DFT results

crystal, symmetry, system, experiment, method, result
Na4SiO4, "P-1, #2", -, -, HSE06, calculated energy band gap 5.04 eV
Rb2NaAlO3, "C2/m, #12", -, -, r²SCAN+rVV10, net spin moment 0.00 Bohr magnetons per atom
Nb2Se2S, "P2_1/m, #11", -, -, r2SCAN, net spin moment 0.00 Bohr magnetons per atom
Ni10ZnP3, "P-3m1, #164", -, -, r2SCAN, shear modulus μ 66 GPa; Young's modulus E 179 GPa
WFe2 Laves phase, -, (11-23) slab, -, r2SCAN, E_surf 3.02 J m⁻²
Hf3Co4Si4, Immm, -, -, r2SCAN, formation energy from the elements -0.74 eV atom⁻¹
cubic perovskite BaNbO3, Pm-3m, (210) surface, -, r2SCAN, E_vac − EF 2.13 eV
Na2MgH4, "I4/mmm, #139", -, -, r²SCAN+rVV10, mean atomic volume 12.0 Å^3/atom
La2Ni4AlSi3, P-4m2, -, -, r2SCAN, mean atomic volume 16.4 Å^3/atom
BaCoO2, "P3_121, #152", -, -, HSE06, calculated minimum direct energy gap 2.61 eV
Ti2SiC MAX phase, -, (10-10) slab, -, r2SCAN, E_surf 1.93 J m⁻²
CuGeAsSe, "Pca2_1, #29", (0 1 0) slab, -, r2SCAN, IP 4.71 eV
LiCaGe2, "Pnma, #62", (0 0 1) slab, -, r2SCAN, E_surf 0.72 J m⁻²
Tl3S2, "P2_1/m, #11", (1 1 0) slab, -, r²SCAN+rVV10, E_surf 0.26 J m⁻²
K3OCl, "Pnma, #62", -, -, "diffusion Monte Carlo on cohesion (with LDA's fixed nodes, against r²SCAN)", cohesive energy correction ΔE_coh from diffusion quantum Monte Carlo -0.01 eV atom⁻¹
CuZnMo2O8, "P1, #1", -, -, r²SCAN+U, shear modulus μ 22 GPa; Young's modulus E 59 GPa
ZrSe3, "P2_1/m, #11", -, optical gap = 1.25 eV (ZrSe3 type), r²SCAN+rVV10, calculated minimum direct energy gap 0.91 eV; calculated band gap including spin-orbit coupling 0.56 eV
Ti4As3, "I-43d, #220", (4 1 1) slab, -, PBEsol, E_surf 1.62 J m⁻²
Mg3Fe20B6, "Fm-3m, #225", -, -, r2SCAN, formation energy from the elements -0.11 eV atom⁻¹
Y3Rh2Cu, "P-3m1, #164", -, -, r2SCAN, incompressibility 101 GPa
Bi2FeGaO6, P1, -, -, HSE06, calculated energy band gap 3.34 eV
LiNi2O4, Imma, -, -, HSE06, mean atomic volume 9.1 Å^3/atom
Mg2Ga2Ti2O9, P-3c1, no spin, -, r²SCAN+U+rVV10, formation energy from the elements -2.84 eV atom⁻¹
ZrTa2C2, "C2/c, #15", -, -, r2SCAN, net spin moment 0.00 Bohr magnetons per atom